First-principles data

| formula | symmetry | theory | unscreened plasma energy of free electrons [eV] | least unscreened plasma energy over polarisations [eV] | lowest plasmon [eV] | plasmonic quality −ε1/ε2 at 633 nm | sunlight absorbed by an opaque piece [%] | daylight through a 10 nm film [%] |
|---|---|---|---|---|---|---|---|---|
| Ca2Pt2Zn3Ga | Cm | r²SCAN | 4.50 | 2.62 | 12.11 | 0.75 | 34 | 33 |